1. hydroxylated α-cristobalite SiO2(101) (single silanols, 4.9 OH/nm²), C atom (in C10H10O3Sc; bonded to H and 2 C; C-C 1.35 to 1.47 Å) of the adsorbed product of the step O-Sc(C5H5)2* + O3 → O-Sc(C5H5)(C5H5O3)* (earlier: ScCp3 binds at O-H and loses Cp as CpH), 0.61 nm⁻² coverage: HSE06 ΔSCF on r²SCAN+rVV10 geometries (remark: its lab check passed, but had no case like this; the product may have lower forms) C 1s binding energy (referenced to the vacuum level of the adsorbate-free surface, calibrated to one measured line) 289.98 eV
2. β-Si3N4 (0001) with surface densities of 6.0 nm⁻² for NH2 and 6.0 nm⁻² for NH, C atom (in a molecule with no bond to the surface; bonded to 2 H, C and Si) of intact adsorbed Si(nPr)(OMe)3, 0.67 nm⁻² coverage: HSE06 ΔSCF on r²SCAN+rVV10 geometries (remark: its lab check passed, but had no case like this) C 1s binding energy (referenced to the vacuum level of the adsorbate-free surface, calibrated to one measured line) 289.04 eV
3. Ru(0001) surface with a monolayer of hydrogen adsorbed at fcc hollow sites, C atom (bonded to N and 3 C; one of 2 alike) of intact adsorbed SiH2(NHtBu)2, 0.63 nm⁻² coverage: PBEsol ΔSCF on r²SCAN+rVV10 geometries (remark: its lab check passed, but had no case like this; at best metastable, as a reacted form is lower; a charge-transfer final state, so the main line may lie higher) C 1s core-level binding energy (CLBE, Fermi-level reference, aligned to one measured peak) 286.08 eV
4. clean m-HfO2(-111), C atom (in C3H5O2; bonded to 2 H and 2 C) of reacted EtCOOH (split into C3H5O2 (on Hf) and H (on O)), 0.76 nm⁻² coverage: PBEsol ΔSCF on r²SCAN+rVV10 geometries (remark: its lab check passed, but had no case like this; other products may be lower) C 1s binding energy (referenced to the vacuum level of the adsorbate-free surface, calibrated to one measured line) 290.49 eV